Computed values

Crystal & Symmetry & Case & Functional & Result \\
\hline
Cs2CdTe2O6 & R-3m & - & PBE+D3(BJ) & CBM effective mass 2.05 m_e \\
NbMoCN & P3m1 & - & PET-MAD-S 1.6 (machine-learned potential) & bulk modulus B$_{0}$ 268 GPa \\
Ge$_{2}$STe & Cm & (001) plane strained biaxially by +2% & r2SCAN meta-GGA & strain perpendicular to the (001) plane -1.700 % \\
tin iodide SnI$_{2}$ & - & freestanding sheet & rSCAN & calculated electronic band gap 2.3 eV \\